First-principles data

According to DFT-PBEsol, hexagonal VFeSb (P6₃/mmc, no. 194) (remark: the magnetic order is undecided) has a magnetic moment per atom of 0.0 μ_B/atom.

At the DFT-r2SCAN level, orthorhombic YSn (Cmcm, no. 63) shows a magnetic moment per atom of 0.0 μ_B/atom.

At the DFT-r2SCAN level, K2CuP (Cmcm) shows a magnetic moment per atom of 0.0 μ_B/atom.

At the r²SCAN+rVV10 level, orthorhombic C₈N₄S₂ (Imm2, no. 44) shows a magnetic moment per atom of 0.0 μ_B/atom.

According to DFT-r2SCAN, tetragonal BaNb₂P₂ (I4/mmm, no. 139) has a magnetic moment per atom of 0.0 μ_B/atom.

According to r²SCANh, NaTl2MoF6 (Fm-3m) has a magnetic moment per atom of 0.3 μ_B/atom.

According to DFT-PBE, tetragonal Li₂CaHfF₈ (I4̄, no. 82) has a magnetic moment per atom of 0.0 μ_B/atom.

According to DFT-r2SCAN, orthorhombic Er₂AlGe₂ (Immm, no. 71) (remark: 4f moments left out) has a magnetic moment per atom of 0.0 μ_B/atom.